DFT results

With rev-vdW-DF2, we obtain for Al(CH$_{3}$) on Al/Ni-terminated NiAl(110) in the presence of preadsorbed CH (6.4 × 10¹⁴ cm⁻²) (lateral cell area: 0.94 nm²) (remark: the layer has a lower arrangement that the search missed) a nearest surface Ni distance from adsorbate Al of 2.54 Å, a shortest Al-Al bond length at the adsorbate/surface interface of 2.56 Å, a r(Al–C) within the adsorbate of 1.96 Å and a r(C–H) within the adsorbate of 1.10 Å.
With r2SCAN+rVV10, we obtain for Al(CH3)2Cl/Ni(111) (clean surface) (coverage 1.20 per nm², reacted: split into AlCH3Cl (on Ni) and CH3 (on Ni), 1 Al-C bond opened) a minimum Al-Ni distance between adsorbate Al and surface Ni of 2.35 Å, a minimum Cl-Ni distance between adsorbate Cl and surface Ni of 2.37 Å and a minimum C-Ni distance between adsorbate C and surface Ni of 2.10 Å.